Computed values

Within r2SCAN+rVV10, the reaction O-SiH2I* + H2O2 → O-SiHI(OH)* + H2O (oxidant's insertion; following O-H* + SiH2I2 → O-SiH2I* + HI; the grafted Si is bonded to one O of the surface) on α-cristobalite SiO₂(101) with a single-silanol density of 4.9 nm⁻² (1.63 nm² supercell) (remark: other bonds change too) is found to have a zero-point correction to the barrier height measured from the adsorbed reactants of -0.09 eV, a change in zero-point energy from the separated reactants to the transition state of -0.02 eV and a zero-point vibrational energy (ZPVE) correction to the energy of reaction, from separated reactants to separated products of 0.05 eV.

The reaction SiH3* → SiH2* + H* (decomposition of an adsorbed fragment; the group's H moves to a surface Ga atom that is two bonds from its site, and its Si atom bonds to a surface P atom that is three or more bonds from its site) at two bonded surface atoms (Ga-SiH3 and P-H) on GaP(110) slab, otherwise clean (1.25 nm² supercell) was studied in r2SCAN+rVV10, where its ΔE_ZPE for the activation barrier equals -0.05 eV and its zero-point correction to the reaction energy equals 0.00 eV.

Within r2SCAN+rVV10, the reaction H* + H* → H2(g) (recombinative desorption) at two top atoms that face each other across a trough (In-H and Sb-H) on otherwise uncovered (110) surface of InSb (1.80 nm² surface cell) is found to have a change in activation barrier due to zero-point energy of -0.08 eV and a change in the reaction energy on including ZPE, with the products fully separated of -0.06 eV.

Within r2SCAN+rVV10, the etch step *OH + *OH → *O + H2O(g) (H2O forming from OH and a neighbouring OH; once the site has reacted with 2 HCl) on bare (110) surface of rutile SnO₂ (1.29 nm² surface cell) (remark: sensitive to the slab's thickness; the initial surface may have a lower form) is found to have a zero point correction to the reaction barrier of -0.13 eV and a zero-point energy change of reaction, to the separated products of -0.13 eV.

Within r2SCAN+rVV10, the etch step (*Ge)2(*GeH)Ge(SH) + HF(g) + H2O(g) → (*Ge)(*GeH)GeF(SH) + *GeH + H2O(g) (HF breaking the Ge-Ge back bond, with H2O as the proton's relay) on Ge(100) 2×1 with each dimer SH-capped on one atom and H-capped on the other, the SH-capped atoms all on the same side of the row (initial geometry of the site Ge: Ge–S 2.26 Å, Ge–Ge 2.45, 2.46 and 2.50 Å, 1.28 nm² in-plane cell) is found to have a zero-point energy correction to the activation barrier, relative to the adsorbed state of -0.14 eV, a ZPVE correction to the saddle-point energy relative to isolated reactants of 0.02 eV, a zero-point energy correction to the co-adsorption energy of the reactant pair before reaction of 0.16 eV and a change in zero-point energy from the separated reactants to the separated products of 0.00 eV.

Within r2SCAN+rVV10, the reaction Cl* + H* → HCl (ligand's removal by adsorbed hydrogen; following HCl → Cl* + H*) on bare Cu(111) (0.88 nm² cell) is found to have a change in activation barrier due to zero-point energy of -0.11 eV and a change in the reaction energy on including ZPE, with the products fully separated of -0.01 eV.

Within r2SCAN+rVV10, the etch step *Zn + *SH + HF(g) + H2O(g) → *Zn-F + H2O(g) + H2S(g) (HF turning SH into H2S, with H2O as the proton's relay) on zb-ZnS(110) with 1 ML H₂S (one per top Zn), a third of the H₂S dissociated to SH + H (1.22 nm² surface cell) (remark: the reference surface relaxed to a lower form) is found to have a zero-point energy correction to the activation barrier, relative to the adsorbed state of -0.11 eV, a ZPVE correction to the saddle-point energy relative to isolated reactants of 0.06 eV and a zero-point energy correction to the co-adsorption energy of the reactant pair before reaction of 0.16 eV.

The reaction B(C2H5)3(g) → B(C2H5)2* + C2H5* (dissociative adsorption; B(C2H5)2 goes to the N atom and C2H5 to the Al atom) at two bonded surface atoms (bare Al and bare N) on clean AlN(101̄0) slab (1.23 nm² supercell) was studied in r2SCAN+rVV10, where its zero-point correction to the barrier height measured from the adsorbed reactants equals -0.02 eV, its change in zero-point energy from the separated reactants to the transition state equals -0.01 eV, its ZPE correction to the pre-reaction adsorption energy equals 0.01 eV and its ZPVE correction to the reaction energy from separated reactants to the product equals -0.01 eV.

The etch step SOCl2(g) → Cl (on 1 Hf) + SOCl (on 1 Hf and 1 O), with the surface's O-Hf formed, and Hf-O parted (SOCl2 breaking its S-Cl bond) on bare amorphous HfO2 (1.19 nm² cell) was studied in r2SCAN+rVV10 (remark: one patch of a glass that a learned potential made), where its zero-point energy correction to the activation barrier, relative to the adsorbed state equals -0.01 eV, its ZPVE correction to the saddle-point energy relative to isolated reactants equals 0.01 eV, its ZPE correction to the adsorption energy before reaction equals 0.02 eV and its ZPVE correction to ΔE_rxn (product relative to separated reactants) equals 0.04 eV.

Within r2SCAN+rVV10, the ligand transfer O* + CCl4 → O-CCl3* + Cl*, which hands Cl to a top Y atom (originally bonded to 5 O) on clean bixbyite Y₂O₃(111) (1.94 nm² surface cell) is found to have a zero-point energy correction to the activation barrier, relative to the adsorbed state of -0.02 eV, a ZPVE correction to the saddle-point energy relative to isolated reactants of 0.00 eV and a ZPE correction to the adsorption energy before reaction of 0.02 eV.

Within r2SCAN+rVV10, the etch step PF3(g) → F (on 1 Ti) + PF2 (on 1 O and 1 Ti) (PF3 breaking its P-F bond) on TiO₂ termination of the clean tetragonal SrTiO₃(001) surface (1.21 nm² surface cell) is found to have a zero-point energy correction to the activation barrier, relative to the adsorbed state of 0.00 eV, a ZPVE correction to the saddle-point energy relative to isolated reactants of 0.02 eV, a ZPE correction to the adsorption energy before reaction of 0.02 eV and a ZPVE correction to ΔE_rxn (product relative to separated reactants) of 0.05 eV.

The reaction CBr4(g) → CBr3* + Br* (dissociative adsorption) at two atoms of one trimer (bare As and bare As) on clean GaAs(111)B(2×2) slab (1.66 nm² surface cell) was studied in r2SCAN+rVV10 (remark: a structure isn't fully relaxed), where its ΔZPE‡ (transition state minus adsorbed state) equals -0.02 eV and its ΔE_ZPE of the TS with respect to the separated reactants equals -0.01 eV.

Within r2SCAN+rVV10, the reaction H2O(g) + C2H5* → OH* + C2H6(g) (exchange with a surface group; the molecule's H atom bonds to the surface group's C atom, and the rest of the molecule stays on the surface) at a surface Ga atom on otherwise H-covered GaN(0001) (H on three top atoms in four, a neighbouring Ga bears H, 1.05 nm² cell) is found to have a ΔZPE‡ (transition state minus adsorbed state) of -0.12 eV, a ΔE_ZPE of the TS with respect to the separated reactants of -0.01 eV, a ZPE correction to the adsorption energy of the unreacted adsorbed state of 0.11 eV and a zero-point correction to ΔE_rxn, from the separated reactants to the separated products of 0.04 eV.

Within r2SCAN+rVV10, the reaction OH* + tBuOH → OtBu* + H2O (surface group's replacement) on hydroxylated (010) surface of β-Ga₂O₃ with terminal and bridging OH densities of 5.8 and 5.8 nm⁻², respectively (1.37 nm² surface cell) is found to have a ΔZPE‡ (transition state minus adsorbed state) of -0.09 eV, a ΔE_ZPE of the TS with respect to the separated reactants of -0.08 eV, a ZPE correction to the adsorption energy of the unreacted adsorbed state of 0.01 eV and a zero-point correction to ΔE_rxn, from the separated reactants to the separated products of -0.11 eV.

Within r2SCAN+rVV10, the etch step (*N)2SiF2 + HF(g) + HF(g) → (*N)SiF3 + *NH + HF(g) (HF breaking the Si-N back bond, with a second HF as the proton's relay; once the site has reacted with 1 HF) on β-Si₃N₄(101̄0) with 4.5 × 10¹⁴ NH₂/cm² and 4.5 × 10¹⁴ NH/cm² (1.32 nm² surface cell) (remark: a proton is already shared or passed in the adsorbed state) is found to have a ΔZPE‡ (relative to the adsorbed state) of -0.03 eV and a zero-point contribution to the pre-reaction co-adsorption energy of the two molecules of 0.18 eV.

Within r2SCAN+rVV10, the etch step (*Si)2(*SiH)SiF + HF(g) + HF(g) → (*Si)(*SiH)SiF2 + *SiH + HF(g) (HF breaking the Si-Si back bond, with a second HF as the proton's relay) on Si(100)-(2×1), with one H on each dimer atom (1.18 nm² cell) (remark: the relay never takes the proton) is found to have a zero-point energy correction to the activation barrier, relative to the adsorbed state of -0.15 eV and a ZPVE correction to the saddle-point energy relative to isolated reactants of 0.00 eV.

The reaction O-H* + MgCp2 → O-Mg(C5H5)* + CpH (first ligand exchange) on wurtzite ZnO(101̄0) surface, hydroxylated to 3.0 terminal OH nm⁻² and 3.0 bridging OH nm⁻², with 3.0 H₂O nm⁻² (1.34 nm² surface cell) was studied in r2SCAN+rVV10 (remark: other bonds change too), where its ΔZPE‡ (transition state minus adsorbed state) equals -0.11 eV, its ΔE_ZPE of the TS with respect to the separated reactants equals -0.15 eV, its ZPE correction to the adsorption energy of the unreacted adsorbed state equals -0.04 eV and its zero-point correction to ΔE_rxn, from the separated reactants to the separated products equals -0.04 eV.

The etch step (*Ge)2(*SiCl)GeCl → the surface without it + GeCl2(g) (GeCl2 leaving, with its neighbour's Cl; once the site has reacted with 1 Cl2) on bare Si₀.₅Ge₀.₅(100) with buckled dimers (p(2×2)) (1.22 nm² surface cell) was studied in r2SCAN+rVV10 (remark: one random arrangement of the alloy; the saddle covers only part of the step; the saddle may be that of another motion), where its zero point correction to the reaction barrier equals -0.06 eV.

The etch step *InCl2 + Cl2(g) → *InCl2-Cl + Cl (on 1 As) (Cl2 splitting its Cl-Cl bond; once the site has reacted with 2 Cl2) on bare InAs(110) (1.57 nm² cell) was studied in r2SCAN+rVV10 (remark: the saddle covers only a later part of the step; the saddle may be that of another motion), where its zero-point energy correction to the activation barrier, relative to the adsorbed state equals 0.00 eV and its ZPVE correction to the saddle-point energy relative to isolated reactants equals 0.00 eV.

The reaction PH2C(CH3)3(g) → PHC(CH3)3* + H* (dissociative adsorption) at the two atoms of one dimer (bare As and bare As) on clean AlAs(001) c(4×4)β (the dimer sits at the centre of its block, 1.28 nm² lateral cell) was studied in r2SCAN+rVV10, where its zero-point correction to the barrier height measured from the adsorbed reactants equals -0.10 eV, its change in zero-point energy from the separated reactants to the transition state equals -0.10 eV and its ZPE correction to the pre-reaction adsorption energy equals 0.01 eV.

The etch step CH2F2(g) → CH2F (on 1 As) + F (on 1 Ga) (CH2F2 breaking its C-F bond) on bare (110)-oriented In₀.₅Ga₀.₅As substrate (1.46 nm² surface cell) was studied in r2SCAN+rVV10 (remark: the alloy is an ordered stand-in), where its ΔZPE‡ (relative to the adsorbed state) equals -0.05 eV, its ΔE_ZPE of the transition state vs. separated reactants equals -0.03 eV, its zero-point energy correction to the adsorption energy prior to reaction equals 0.02 eV and its ZPE correction to ΔE_rxn (product relative to separated reactants) equals -0.02 eV.